DFT results

According to DFT (LDA), hexagonal RbZnP (space group No. 187) (remark: doubtful: it includes the strain energy of another functional's geometry) has an enthalpy of formation of -0.43 eV/atom.

According to MACE-MPA-0 (machine-learned potential), orthorhombic Yb$_2$CoNi$_3$Si$_4$ (space group No. 21) has an enthalpy of formation of -0.71 eV/atom.

According to DFT-PBEsol, rhombohedral HfSnS$_2$ (space group No. 166) has an enthalpy of formation of -1.15 eV/atom.

At the DFT-r2SCAN level, hexagonal Sr$_6$PtBi$_2$ (space group No. 189) shows an enthalpy of formation of -0.81 eV/atom.

According to r2SCAN+rVV10, rhombohedral Ge$_4$TeSe$_3$ (space group No. 166) (remark: doubtful: it includes the strain energy of another functional's geometry) has an enthalpy of formation of -0.16 eV/atom.

According to mBEEF, tetragonal RhNiCu$_4$ (space group No. 123) (remark: doubtful: it includes the strain energy of another functional's geometry) has an enthalpy of formation of 0.07 eV/atom.

According to DFT-HSE06, monoclinic Y$_4$SiSeS$_2$ (space group No. 10) has an enthalpy of formation of -1.89 eV/atom.

According to DFT (LDA), IrP2 (space group P21/c) has an enthalpy of formation of -0.81 eV/atom.